Relaxed structures from a DFT study of interstitial Ti at the 30° Shockley partial in Ge (Fd-3m)

They can include metastable forms and reference structures, such as a clean host or a free molecule. Learned potentials proposed many of the starting structures, and made any amorphous part.

The defect in the dipole's cell (Ge576Ti, net moment 2 μB), relaxed in r2SCAN:
577
Lattice="21.4749 -19.7064 0.976 20.3655 19.7064 -0.8394 0 0 16.0607" pbc="T T T"
Ge 12.511 6.932 -0.272
Ge 12.524 9.414 -0.309
Ge 28.776 10.258 -0.291
Ge 17.228 6.146 -0.155
Ge 26.491 6.982 -0.197
Ge 26.473 9.428 -0.202
Ge 14.862 10.23 -0.196
Ge 14.892 12.699 -0.165
Ge 21.943 2.866 -0.057
Ge 17.282 3.688 -0.091
Ge 24.191 6.146 -0.144
Ge 19.548 6.962 -0.132
Ge 19.53 9.42 -0.142
Ge 21.849 10.24 -0.145
Ge 21.858 12.698 -0.11
Ge 17.23 13.518 -0.109
Ge 24.172 13.522 -0.143
Ge 24.21 15.978 -0.073
Ge 17.302 15.979 -0.021
Ge 19.635 16.812 -0.009
Ge 19.756 -0.414 0.084
Ge 15.202 0.406 0.076
Ge 22.057 0.411 0.057
Ge 12.938 -0.428 0.155
Ge 12.974 -2.899 0.287
Ge 26.915 -2.865 0.27
Ge 29.338 -6.964 0.456
Ge 10.753 -6.299 0.456
Ge 10.746 -3.893 0.458
Ge 8.415 -7.018 0.58
Ge 31.702 -6.22 0.633
Ge 31.774 -3.77 0.719
Ge 6.147 -2.891 0.703
Ge 34.093 -2.856 0.938
Ge 6.205 -0.405 0.878
Ge 3.948 0.433 0.975
Ge 41.283 -0.42 1.107
Ge 38.992 0.416 1.163
Ge 4.232 2.89 1.203
Ge 34.232 -0.391 1.337
Ge 6.602 3.688 1.285
Ge 6.648 6.154 1.376
Ge 34.55 3.756 1.478
Ge 34.577 6.196 1.524
Ge 8.998 6.934 1.592
Ge 29.961 6.996 1.643
Ge 32.245 2.973 1.683
Ge 29.947 9.439 1.678
Ge 11.365 10.223 1.693
Ge 9.602 -0.65 1.795
Ge 11.438 2.811 1.759
Ge 13.758 3.67 1.841
Ge 27.72 3.666 1.799
Ge 13.716 6.135 1.765
Ge 27.673 6.132 1.774
Ge 16.045 6.957 1.839
Ge 16.036 9.42 1.825
Ge 25.314 10.242 1.812
Ge 25.317 12.689 1.843
Ge 18.46 2.864 1.94
Ge 25.419 2.865 1.911
Ge 20.77 3.685 1.938
Ge 20.714 6.141 1.883
Ge 23.026 6.962 1.864
Ge 23.005 9.416 1.857
Ge 18.363 10.239 1.865
Ge 18.382 12.7 1.901
Ge 20.707 13.522 1.909
Ge 30.046 -0.414 2.003
Ge 25.548 0.411 2.013
Ge 20.763 15.981 1.989
Ge 23.082 16.815 1.961
Ge 16.291 -0.42 2.134
Ge 23.252 -0.417 2.059
Ge 11.752 0.384 2.137
Ge 18.59 0.41 2.088
Ge 18.753 -16.818 2.183
Ge 21.078 -15.986 2.167
Ge 21.134 -13.528 2.244
Ge 21.078 -3.69 2.209
Ge 16.424 -2.876 2.225
Ge 23.393 -2.871 2.214
Ge 16.519 -12.693 2.298
Ge 23.462 -12.709 2.265
Ge 16.525 -10.242 2.327
Ge 23.481 -10.248 2.3
Ge 18.837 -9.421 2.291
Ge 18.817 -6.966 2.28
Ge 25.802 -6.972 2.336
Ge 14.177 -6.167 2.343
Ge 21.13 -6.147 2.272
Ge 14.132 -3.712 2.29
Ge 28.096 -3.692 2.336
Ge 11.898 -9.466 2.445
Ge 25.811 -9.435 2.353
Ge 28.132 -6.156 2.428
Ge 9.588 -3.007 2.433
Ge 32.206 0.618 2.351
Ge 30.498 -10.287 2.532
Ge 11.886 -7.025 2.474
Ge 30.41 -2.823 2.499
Ge 7.26 -6.211 2.607
Ge 32.878 -7.015 2.664
Ge 7.283 -3.773 2.655
Ge 35.213 -6.179 2.818
Ge 7.579 0.378 2.803
Ge 35.275 -3.711 2.921
Ge 37.633 -2.899 2.975
Ge 2.83 -0.419 2.974
Ge 0.545 0.421 3.033
Ge 37.889 -0.436 3.173
Ge 35.628 0.395 3.25
Ge 7.802 2.825 3.275
Ge 35.693 2.88 3.432
Ge 10.179 6.077 3.638
Ge 33.428 7.009 3.551
Ge 10.175 3.582 3.693
Ge 31.095 3.877 3.657
Ge 31.091 6.286 3.668
Ge 12.527 9.404 3.728
Ge 28.793 10.238 3.716
Ge 28.865 2.885 3.828
Ge 12.518 6.925 3.754
Ge 26.508 6.967 3.788
Ge 26.482 9.421 3.797
Ge 14.861 10.233 3.826
Ge 14.953 2.853 3.892
Ge 17.274 3.679 3.927
Ge 24.251 3.69 3.914
Ge 17.222 6.139 3.862
Ge 24.201 6.145 3.864
Ge 19.543 6.959 3.883
Ge 19.529 9.418 3.872
Ge 21.848 10.24 3.868
Ge 14.887 12.704 3.863
Ge 21.865 12.7 3.902
Ge 17.225 13.517 3.917
Ge 24.18 13.529 3.866
Ge 24.232 15.985 3.936
Ge 28.894 0.413 3.997
Ge 21.949 2.866 3.952
Ge 17.282 15.979 4.007
Ge 19.617 16.811 4.014
Ge 19.79 -0.413 4.087
Ge 26.631 -0.415 4.076
Ge 15.081 0.401 4.125
Ge 22.083 0.411 4.057
Ge 22.215 -16.814 4.167
Ge 17.629 -15.981 4.217
Ge 24.557 -15.985 4.195
Ge 17.598 -3.696 4.231
Ge 19.898 -2.868 4.201
Ge 12.773 -0.455 4.234
Ge 17.668 -13.524 4.286
Ge 24.618 -13.524 4.277
Ge 19.984 -12.702 4.262
Ge 26.959 -12.715 4.348
Ge 19.993 -10.244 4.296
Ge 15.369 -9.423 4.344
Ge 22.314 -9.427 4.303
Ge 15.349 -6.973 4.339
Ge 22.295 -6.969 4.29
Ge 24.616 -6.154 4.324
Ge 17.654 -6.15 4.288
Ge 24.56 -3.696 4.253
Ge 12.978 -2.903 4.309
Ge 26.873 -2.864 4.289
Ge 13.069 -10.266 4.422
Ge 26.988 -10.245 4.376
Ge 29.329 -9.437 4.507
Ge 29.342 -6.954 4.464
Ge 10.706 -6.172 4.479
Ge 10.69 -3.709 4.49
Ge 8.412 -7.02 4.592
Ge 31.681 -6.102 4.592
Ge 31.696 -3.606 4.564
Ge 6.192 -2.92 4.709
Ge 6.401 -0.453 4.824
Ge 34.09 -2.856 4.911
Ge 4.097 0.412 4.94
Ge 32.304 0.639 4.911
Ge 34.448 -0.415 5.24
Ge 41.235 -0.422 5.168
Ge 38.951 0.417 5.236
Ge 4.254 2.881 5.207
Ge 6.617 3.681 5.281
Ge 6.658 6.152 5.38
Ge 34.584 3.778 5.459
Ge 34.591 6.214 5.533
Ge 32.287 2.995 5.571
Ge 9.005 6.938 5.603
Ge 29.952 7.026 5.712
Ge 29.946 9.461 5.722
Ge 11.348 10.28 5.694
Ge 11.407 2.792 5.79
Ge 27.694 3.725 5.82
Ge 13.709 6.116 5.789
Ge 27.656 6.177 5.798
Ge 16.036 9.413 5.84
Ge 25.312 10.241 5.812
Ge 30.264 -0.362 5.915
Ge 25.407 2.878 5.931
Ge 13.743 3.647 5.864
Ge 20.773 3.686 5.948
Ge 20.717 6.142 5.893
Ge 16.039 6.947 5.856
Ge 23.029 6.961 5.872
Ge 23.005 9.415 5.868
Ge 18.365 10.232 5.88
Ge 18.389 12.693 5.914
Ge 25.311 12.687 5.856
Ge 20.714 13.52 5.921
Ge 18.465 2.864 5.952
Ge 20.773 15.979 5.995
Ge 23.095 16.815 5.967
Ge 16.331 -0.42 6.104
Ge 23.206 -0.414 6.102
Ge 18.621 0.411 6.078
Ge 25.487 0.422 6.061
Ge 18.753 -16.815 6.209
Ge 21.078 -15.981 6.192
Ge 21.059 -3.691 6.225
Ge 16.436 -2.876 6.234
Ge 23.362 -2.868 6.229
Ge 21.133 -13.522 6.264
Ge 16.531 -12.682 6.307
Ge 23.46 -12.7 6.284
Ge 16.528 -10.233 6.342
Ge 23.483 -10.239 6.316
Ge 18.839 -9.417 6.308
Ge 18.814 -6.964 6.3
Ge 25.81 -6.957 6.348
Ge 21.125 -6.146 6.29
Ge 14.144 -3.712 6.313
Ge 28.106 -3.658 6.333
Ge 11.579 0.357 6.259
Ge 11.901 -9.46 6.433
Ge 25.815 -9.424 6.37
Ge 11.893 -7.024 6.438
Ge 14.185 -6.165 6.353
Ge 28.143 -6.13 6.433
Ge 30.499 -10.281 6.544
Ge 30.433 -2.783 6.479
Ge 7.254 -6.22 6.626
Ge 9.556 -2.997 6.582
Ge 32.838 -6.932 6.653
Ge 7.261 -3.783 6.703
Ge 35.191 -6.159 6.836
Ge 35.226 -3.69 6.94
Ge 2.9 -0.417 6.936
Ge 7.394 0.416 6.927
Ge 37.59 -2.885 6.995
Ge 0.613 0.422 7.008
Ge 37.76 -0.414 7.229
Ge 9.532 -0.645 7.258
Ge 35.466 0.453 7.322
Ge 7.766 2.849 7.309
Ge 35.658 2.92 7.453
Ge 33.435 7.02 7.564
Ge 10.157 3.591 7.715
Ge 31.153 3.723 7.652
Ge 10.171 6.085 7.656
Ge 31.137 6.182 7.672
Ge 12.52 9.426 7.723
Ge 28.776 10.262 7.737
Ge 28.857 2.932 7.823
Ge 12.509 6.94 7.76
Ge 26.48 7.008 7.796
Ge 26.467 9.447 7.809
Ge 14.861 10.236 7.833
Ge 29.012 0.483 7.875
Ge 14.97 2.85 7.905
Ge 17.284 3.687 7.941
Ge 24.237 3.696 7.93
Ge 17.231 6.144 7.877
Ge 24.188 6.152 7.882
Ge 19.551 6.961 7.898
Ge 19.533 9.419 7.889
Ge 21.851 10.239 7.884
Ge 14.889 12.705 7.864
Ge 21.86 12.697 7.92
Ge 17.228 13.52 7.921
Ge 24.174 13.52 7.885
Ge 26.734 -0.404 8.029
Ge 21.939 2.868 7.97
Ge 17.292 15.981 8.001
Ge 24.212 15.976 7.957
Ge 19.63 16.812 8.016
Ge 19.756 -0.412 8.124
Ge 15.205 0.403 8.108
Ge 22.054 0.415 8.099
Ge 22.234 -16.812 8.178
Ge 17.616 -15.979 8.237
Ge 24.573 -15.985 8.201
Ge 19.9 -2.866 8.228
Ge 12.939 -0.429 8.187
Ge 17.663 -13.52 8.303
Ge 24.626 -13.524 8.286
Ge 19.981 -12.7 8.28
Ge 19.996 -10.241 8.311
Ge 22.316 -9.422 8.319
Ge 22.301 -6.963 8.304
Ge 17.648 -6.145 8.308
Ge 24.622 -6.145 8.335
Ge 17.596 -3.689 8.255
Ge 24.55 -3.686 8.253
Ge 12.978 -2.899 8.318
Ge 26.86 -2.856 8.273
Ge 26.967 -12.719 8.358
Ge 13.056 -10.24 8.438
Ge 26.99 -10.246 8.39
Ge 15.367 -9.423 8.361
Ge 15.342 -6.973 8.359
Ge 29.329 -9.431 8.519
Ge 29.337 -6.945 8.474
Ge 10.755 -6.297 8.486
Ge 10.748 -3.892 8.489
Ge 8.417 -7.015 8.608
Ge 31.661 -6.06 8.627
Ge 31.662 -3.543 8.615
Ge 6.149 -2.892 8.733
Ge 6.205 -0.406 8.909
Ge 34.058 -2.828 8.957
Ge 3.948 0.433 9.008
Ge 41.294 -0.421 9.143
Ge 39.009 0.419 9.202
Ge 4.233 2.891 9.235
Ge 34.289 -0.376 9.328
Ge 6.603 3.691 9.317
Ge 6.65 6.159 9.406
Ge 34.566 3.776 9.503
Ge 34.588 6.215 9.552
Ge 9 6.942 9.622
Ge 32.257 3.018 9.702
Ge 29.962 7.026 9.682
Ge 29.95 9.462 9.714
Ge 11.353 10.273 9.703
Ge 9.602 -0.651 9.825
Ge 11.438 2.811 9.79
Ge 27.662 3.804 9.788
Ge 13.717 6.135 9.791
Ge 27.647 6.234 9.787
Ge 25.316 10.24 9.84
Ge 25.412 2.885 9.938
Ge 13.759 3.67 9.87
Ge 20.716 6.142 9.914
Ge 16.046 6.959 9.868
Ge 23.027 6.964 9.895
Ge 16.036 9.423 9.853
Ge 23.006 9.418 9.887
Ge 18.365 10.24 9.894
Ge 18.382 12.701 9.93
Ge 25.318 12.688 9.873
Ge 20.707 13.522 9.939
Ge 30.028 -0.3 9.967
Ge 25.586 0.427 10.041
Ge 18.462 2.865 9.972
Ge 20.772 3.686 9.97
Ge 20.759 15.981 10.016
Ge 23.081 16.811 9.99
Ge 23.276 -0.399 10.101
Ge 18.591 0.411 10.125
Ge 18.762 -16.814 10.217
Ge 21.085 -15.983 10.2
Ge 21.086 -3.681 10.249
Ge 16.292 -0.419 10.169
Ge 11.752 0.384 10.167
Ge 32.231 0.637 10.235
Ge 21.137 -13.524 10.277
Ge 16.53 -12.681 10.328
Ge 23.463 -12.705 10.297
Ge 23.482 -10.244 10.33
Ge 18.844 -9.413 10.322
Ge 18.824 -6.958 10.313
Ge 21.139 -6.137 10.305
Ge 14.136 -3.708 10.324
Ge 28.052 -3.683 10.313
Ge 16.429 -2.874 10.259
Ge 23.402 -2.853 10.253
Ge 16.532 -10.231 10.358
Ge 25.81 -9.43 10.384
Ge 25.8 -6.965 10.362
Ge 14.181 -6.161 10.376
Ge 28.127 -6.149 10.445
Ge 11.903 -9.452 10.478
Ge 11.889 -7.015 10.506
Ge 9.588 -3.007 10.463
Ge 30.321 -2.736 10.526
Ge 30.501 -10.277 10.556
Ge 7.261 -6.213 10.638
Ge 32.852 -6.942 10.653
Ge 7.284 -3.774 10.686
Ge 35.203 -6.161 10.838
Ge 7.58 0.377 10.833
Ge 35.264 -3.696 10.936
Ge 37.625 -2.893 10.996
Ge 2.83 -0.422 11.009
Ge 0.545 0.42 11.07
Ge 37.88 -0.432 11.199
Ge 35.62 0.408 11.277
Ge 7.802 2.825 11.305
Ge 35.692 2.885 11.458
Ge 33.446 7.031 11.582
Ge 10.175 3.584 11.723
Ge 31.133 3.921 11.69
Ge 10.18 6.08 11.665
Ge 31.115 6.321 11.701
Ge 12.524 9.416 11.733
Ge 28.828 3.158 11.804
Ge 12.516 6.934 11.771
Ge 26.502 6.988 11.836
Ge 26.479 9.435 11.838
Ge 14.859 10.24 11.85
Ge 28.794 10.243 11.755
Ge 28.988 0.787 11.95
Ge 14.953 2.855 11.922
Ge 17.222 6.141 11.892
Ge 24.2 6.151 11.898
Ge 19.544 6.96 11.914
Ge 19.53 9.419 11.902
Ge 21.849 10.241 11.9
Ge 14.882 12.712 11.883
Ge 21.865 12.699 11.933
Ge 17.222 13.521 11.943
Ge 24.183 13.522 11.9
Ge 21.952 2.87 11.986
Ge 17.275 3.681 11.958
Ge 24.253 3.695 11.951
Ge 17.279 15.982 12.031
Ge 24.23 15.98 11.967
Ge 19.613 16.812 12.041
Ge 19.8 -0.409 12.121
Ge 26.763 -0.329 12.103
Ge 22.097 0.416 12.095
Ge 22.217 -16.814 12.201
Ge 17.63 -15.977 12.247
Ge 24.558 -15.984 12.227
Ge 19.906 -2.864 12.24
Ge 15.079 0.403 12.156
Ge 17.67 -13.521 12.317
Ge 24.62 -13.522 12.308
Ge 19.987 -12.695 12.294
Ge 20.001 -10.235 12.328
Ge 22.324 -9.412 12.335
Ge 22.313 -6.949 12.324
Ge 17.66 -6.144 12.32
Ge 17.604 -3.691 12.267
Ge 24.588 -3.66 12.301
Ge 12.978 -2.901 12.34
Ge 26.93 -2.812 12.306
Ge 12.771 -0.454 12.265
Ge 26.961 -12.711 12.379
Ge 26.991 -10.24 12.405
Ge 15.378 -9.413 12.376
Ge 15.355 -6.965 12.372
Ge 24.644 -6.129 12.36
Ge 13.081 -10.249 12.455
Ge 29.332 -9.43 12.532
Ge 29.344 -6.943 12.483
Ge 10.706 -6.169 12.512
Ge 10.689 -3.707 12.522
Ge 8.413 -7.016 12.628
Ge 31.678 -6.089 12.625
Ge 31.793 -3.589 12.595
Ge 6.19 -2.921 12.738
Ge 32.109 0.463 12.8
Ti 29.713 -1.376 12.868
Ge 6.401 -0.455 12.855
Ge 34.156 -2.833 12.963
Ge 4.098 0.411 12.972
Ge 34.373 -0.383 13.232
Ge 41.219 -0.421 13.201
Ge 4.254 2.88 13.237
Ge 38.928 0.417 13.272
Ge 6.616 3.68 13.31
Ge 6.659 6.15 13.409
Ge 34.524 3.709 13.481
Ge 32.226 2.844 13.571
Ge 34.565 6.165 13.562
Ge 9.005 6.937 13.631
Ge 11.357 10.259 13.713
Ge 11.406 2.794 13.82
Ge 13.706 6.121 13.811
Ge 29.96 7.02 13.752
Ge 29.949 9.457 13.759
Ge 13.74 3.651 13.891
Ge 27.692 3.748 13.895
Ge 20.718 6.143 13.927
Ge 27.655 6.193 13.85
Ge 16.038 6.95 13.884
Ge 23.029 6.962 13.908
Ge 16.033 9.415 13.866
Ge 23.005 9.415 13.902
Ge 18.363 10.234 13.909
Ge 25.314 10.235 13.86
Ge 18.386 12.695 13.942
Ge 25.311 12.682 13.895
Ge 18.466 2.866 13.983
Ge 25.413 2.877 13.965
Ge 20.776 3.687 13.983
Ge 20.712 13.521 13.95
Ge 20.769 15.98 14.024
Ge 23.092 16.814 13.996
Ge 16.33 -0.419 14.133
Ge 23.243 -0.407 14.129
Ge 18.62 0.412 14.106
Ge 25.54 0.418 14.095
Ge 18.746 -16.815 14.241
Ge 21.074 -15.981 14.223
Ge 21.134 -13.52 14.295
Ge 16.51 -12.709 14.338
Ge 23.463 -12.695 14.314
Ge 23.492 -10.23 14.346
Ge 18.833 -9.426 14.34
Ge 18.814 -6.968 14.331
Ge 21.129 -6.147 14.322
Ge 14.141 -3.712 14.344
Ge 21.074 -3.689 14.261
Ge 16.433 -2.874 14.265
Ge 23.386 -2.86 14.28
Ge 11.577 0.358 14.29
Ge 16.52 -10.252 14.372
Ge 25.827 -9.412 14.401
Ge 25.834 -6.939 14.384
Ge 14.185 -6.165 14.384
Ge 28.212 -3.615 14.38
Ge 11.902 -9.46 14.467
Ge 11.893 -7.024 14.47
Ge 28.179 -6.109 14.46
Ge 30.501 -10.282 14.57
Ge 9.553 -2.996 14.613
Ge 32.854 -6.963 14.668
Ge 7.252 -6.219 14.66
Ge 7.259 -3.782 14.734
Ge 30.686 -2.98 14.726
Ge 35.197 -6.163 14.867
Ge 35.266 -3.696 14.98
Ge 37.612 -2.885 15.033
Ge 31.294 -0.54 15.028
Ge 2.896 -0.418 14.965
Ge 0.608 0.42 15.037
Ge 7.394 0.415 14.957
Ge 9.531 -0.644 15.289
Ge 37.711 -0.412 15.259
Ge 7.766 2.848 15.338
Ge 35.391 0.437 15.354
Ge 35.632 2.901 15.484
Ge 33.425 6.993 15.592
Ge 10.155 3.59 15.745
Ge 31.149 3.651 15.669
Ge 10.17 6.084 15.685
Ge 31.137 6.127 15.699
Ge 29.076 0.333 15.848
Ge 28.876 2.812 15.841
Ge 14.967 2.854 15.934
Ge 24.245 3.691 15.968
Ge 26.752 -0.422 16.087
Ge 22.231 -16.814 16.207
Ge 24.57 -15.988 16.229
Ge 17.595 -15.989 16.265
Ge 17.654 -13.53 16.334
Ge 24.624 -13.527 16.315
Ge 19.974 -12.706 16.31
Ge 19.994 -10.247 16.341
Ge 22.316 -9.426 16.35
Ge 22.303 -6.967 16.335
Ge 17.644 -6.15 16.336
Ge 17.592 -3.693 16.282
Ge 24.59 -3.695 16.293
Ge 19.896 -2.869 16.255
Ge 26.965 -12.726 16.387
Ge 26.989 -10.255 16.42
Ge 15.36 -9.435 16.39
Ge 15.338 -6.982 16.387
Ge 24.627 -6.152 16.369
Ge 13.05 -10.26 16.467
Ge 29.326 -9.446 16.549
